Calculated properties

crystal  space group  theory  remark  result
BeCd3S2Te2  No. 160  OFR2  -  direction-averaged hole mass mh (harmonic mean) 0.265 m_0
Ag2AlGaTe4  I-4  DFT-PBEsol  -  direction-averaged hole mass mh (harmonic mean) 0.159 m_0; Hill shear modulus 17.83 GPa; Hill-averaged Young's modulus 47.76 GPa; highest Γ-point phonon frequency of the simulation cell 297.8 cm^-1; ΔH_mix relative to AgAlTe2 (I-42d) and AgGaTe2 (I-42d) 0.956 meV per atom; Voigt-Reuss-Hill Poisson ratio ν_VRH 0.340
Al8C2S5O3  P1  DFT-PBEsol  -  direction-averaged hole mass mh (harmonic mean) 1.429 m_0
BaSrNb4O12  P2/m  DFT-r2SCAN  doubtful  direction-averaged hole mass mh (harmonic mean) 1.786 m_0